According to r2SCAN, a neutral vacancy on the Ge sublattice (site 1 of 2) in La8Ge5Bi in #82 (simulation box of 28 atoms) has a N(E) within ~0.4 eV of EF of 0.790 states/eV per atom.
At the PBEsol level, the (110) surface of NbAu2Zn3 in P4/mmm (8.1 Å film) shows an E_vac − EF of 4.53 eV.
At the r2SCAN level, LaNi2AsN in Cmcm shows an average volume per atom of 14.6 Å³/atom.
According to HSE06, HgCdTe2 in #31 (remark: doubtful: it includes the strain energy of another functional's geometry) has a CdTe–HgTe mixing energy (P42/mnm endmembers as reference) of 1.791 meV/atom.
According to PBEsol, As substituting for Cu in Cu3N in Pm-3m (1 in 24) has an energy of substitution of 2.00 eV.
At the PBEsol level, an O dopant on a F site in CuSrF4 in #140 (site fraction 1/16) (remark: doubtful) shows an energy of substitution of 2.91 eV.
According to LDA, a neutral vacancy on the Rb sublattice in RbBrCl2 in #194 (simulation box of 32 atoms) has a cell spin magnetic moment of 0.961 μB and a largest local magnetic moment (spin contribution) of 0.047 μB.
At the PBEsol level, neutral O at an interstitial site in Ru2BaBP in #107 (25-atom cell, chemical potentials of the pure elements) shows a formation enthalpy of -3.52 eV.
At the HSEsol level, the (101) surface of AuGaSe2 in P42/m (8.8 Å film) shows a calculated minimum direct energy gap of 3.036 eV.
At the LDA level, neutral H at an interstitial site in ZnMgO2 in #26 (32-atom cell, chemical potentials of the pure elements) (remark: doubtful: it includes the strain energy of another functional's geometry) shows a formation enthalpy of 1.28 eV.
According to r2SCAN, neutral O at an interstitial site in Ga5N2As3 in #5 (30-atom cell, chemical potentials of the pure elements) has a formation enthalpy of -1.10 eV.
At the HSE06 level, SrRh2Sn2 in P4/nmm shows a calculated E_gap of 0.00 eV.
According to PET-MAD-S 1.6 (machine-learned potential), Ba4N4ClF in #5 has an incompressibility of 36 GPa.
At the PBEsol level, TaSr2O4 in #139 (remark: without LO-TO splitting) shows a highest phonon wavenumber at q = 0 (without LO–TO splitting) of 650 cm^-1.
At the r2SCAN level, a (001)-oriented surface of SnBa2Te3 in #15 (slab thickness = 9.0 Å) shows an E_vac − E_VBM of 4.04 eV.
At the HSE06 level, Cs2Rh2Se3S in Cm (remark: doubtful) shows a direction-averaged hole mass mh (harmonic mean) of 1.067 m₀.
According to PET-OMat-S (machine-learned potential), RhIrW2 in #139 has a lowest optical-branch frequency at the BZ center (negative for an imaginary mode) of 125.0 cm^-1.
At the LDA level, a (110)-oriented surface of SnCsS3 in #2 (slab thickness = 14.4 Å) shows a conduction band minimum below the vacuum level of 3.49 eV.
At the optPBE-vdW level, IrRu5Ti6 in #71 shows a N(E) within ~0.4 eV of EF of 0.562 states/eV per atom.
According to SevenNet-l3i5 (machine-learned potential), a F dopant on an O site in double perovskite NbYbBa2O6 (site fraction 1/18) has an energy of substitution of -3.49 eV.
According to r2SCAN, a (100)-oriented surface of Ni3Pt5Co2 in #12 (slab thickness = 8.1 Å) has a N(E) within ~0.2 eV of EF of 0.786 states/eV per atom, a spin polarisation of the electronic states near the Fermi level of -55.66 % and a largest local magnetic moment (spin contribution) of 2.265 μB.
At the r2SCAN level, the neutral Ag self-interstitial in BiCu2AgF8 in #97 (24-atom cell, chemical potentials of the pure elements) shows a formation enthalpy of 1.51 eV.
According to PET-OMat-S (machine-learned potential), a Bi dopant on a Te site (site 2 of 2) in Ge7S2Se3Te2 in #8 (site fraction 1/6) has an energy of substitution of 0.95 eV.
According to PBEsol, CoAu5In4 in Cm (remark: without LO-TO splitting) has a highest phonon wavenumber at q = 0 (without LO–TO splitting) of 199 cm^-1.
According to LDA, a (100)-oriented surface of GaInZn2Sr in #107 (slab thickness = 4.4 Å) has a N(E) within ~0.2 eV of EF of 0.619 states/eV per atom.
At the LDA level, a P dopant on a N site (next to 3 W and 3 Y) in WYN2 in #62 (site fraction 1/16) shows a calculated HOMO-LUMO gap of 0.000 eV.
At the PBEsol+DMFT level, a neutral vacancy on the Fe sublattice (site 1 of 2) in FeLa in #194 (simulation box of 32 atoms) shows a largest persistent d-electron local moment in the paramagnet of 1.132 μB and a largest equal-time local magnetic moment of any d shell of 2.091 μB.
At the PBEsol level, CuSc3Mg3Ge2 in #189 shows an enthalpy of formation of -0.53 eV per atom.
According to r2SCAN, Ga8Cd2Sb8TeS in #6 has a direction-averaged hole mass mh (harmonic mean) of 0.067 m₀ and a CdGa4Sb4S–CdGa4Sb4Te mixing energy (R3m endmembers as reference) of -0.473 meV/atom.
At the PBEsol level, a film, in (100) orientation, of RhMnSrGe2 (thickness ≈ 8 Å) shows an a of 4.108 Å, a b of 10.84 Å, an avg. NN distance rNN of 2.563 Å and a vertical distance between the top and bottom atoms of 6.502 Å.
According to MS-B86bl, a (100)-oriented surface of In4PAs2Sb in #121 (slab thickness = 15.4 Å) (remark: doubtful: it includes the strain energy of another functional's geometry) has a surface energy γ of 0.77 J/m².
According to r2SCAN+D3(BJ), a S dopant on a Se site in GaPSe4 in #112 (site fraction 1/32) has a calculated widest DOS gap near the Fermi level EF of 1.722 eV and a calculated HOMO-LUMO gap of 1.722 eV.